First-principles data

When Hf1 O8 Si2 Zr1 [Amm2, #38] (6 GPa) is calculated with GLLB-SC, the average electron effective mass is 0.43 m₀.

We ran GGA-PBE on Co9 Sn4 Tm1 [I4/mcm, #140] and found that its E_form is 0.0 eV per atom.